compound	space group	system	method	remark	result
tetradymite-type Bi2TeSe2	-	v_Te center	r2SCAN+rVV10 with HSE06 band edges	-	luminescence band width at 300 K for capture of a hole by the defect with charge 0 0.30 eV
Pt4B3	C2/c	(100) surface, ending in Pt over B	r²SCAN	-	work function Φ 5.36 eV
LaFeP	P4/nmm	-	r2SCAN+rVV10	-	average volume per atom 20.4 Å³ per atom
HfAs2O7	P21/c	Si on As's site, site 4e at 0.28 0.69 0.57	r2SCAN with HSE06 band edges	further charges may be stable	emission bandwidth at 300 K for electron capture by a center of charge 0 0.83 eV
TiW7	P4/mmm	isolated Al solute atom	r²SCAN	it replaces W	solution energy at the solubility limit 0.87 eV; solute-induced volume change -0.4 Å³ per solute atom
In2MoO6	P42/mnm	Nb_Mo center	r2SCAN with HSE06 band edges	-	acceptor ionization energy (0/1-) 0.78 eV; trap depth Ec − Et (0/1-) 1.54 eV
Sc2TeSe2	Immm	(011) surface, ending in Se over Sc, from the bulk band edges	r2SCAN+rVV10	-	E_vac − E_VBM 5.54 eV
La4Ti3O12(01-12) surface	R-3	TiO-terminated, with O beneath, from the bulk band edges	r²SCAN	-	CBM depth below vacuum 2.28 eV
TiIrPtAl(001) surface	I-4m2	terminated by half a layer of TiAl, with IrPt beneath	r²SCAN	-	vertical relaxation of surface titanium (negative towards the centre of the slab) -0.40 angstrom; vertical relaxation of surface aluminum (negative towards the centre of the slab) -0.36 angstrom
Ba3Al2P4(001) surface	Pnma	Ba-terminated, with P beneath, from the bulk band edges	r2SCAN+rVV10	-	E_vac − E_VBM 3.03 eV
NiCr2S4	C2/m	neutral v_Ni center, Ni-rich	r²SCAN	-	formation energy before relaxation 1.66 eV
Ag2InGaO4	P-3m1	Ag_In center	r2SCAN with HSE06 band edges	-	number of unpaired spins in charge state +2 0.00; number of unpaired spins in charge state +1 1; number of unpaired spins in charge state 0 2; number of unpaired spins in charge state -1 1
4M-YSeF	-	N_Se center, 2e site (0.59, 0.25, 0.77)	DD-RSH-CAM	-	trap level Et − Ev (1+/0) 1.08 eV; donor ionization energy (1+/0) 2.63 eV; acceptor ionization energy (0/1-) 1.10 eV; trap depth Ec − Et (0/1-) 2.61 eV
RhSb2	P21/c	interstitial H, in the growth that favours it most	r2SCAN with HSE06 band edges	-	defect formation energy at mid-gap 1.34 eV
Sc4SeS5	C2/m	electron self-trapping	r²SCAN	no self-trapped carrier was found	self-trapping energy EST 0.00 eV
SiC	-	Ta_i diffusion, 3C, q = +1	RPA+ on HSE06's orbitals	r2SCAN's barrier changed by -0.30 eV from the smaller supercell to the larger, so it may not be converged in the cell's size; In r2SCAN, at the lowest form, the triplet lies only +0.33 eV from the closed shell before it relaxes, and it has a path only in the smaller cell; In earlier runs, with the minimum in another orientation, r2SCAN's value in the smaller cell differed from the larger cell's by 0.22 eV; HSE06's gap at that k-point is only 0.28 eV in one structure, and the RPA is unsure at small gaps; this method missed its lab check	migration barrier in all three dimensions 1.16 eV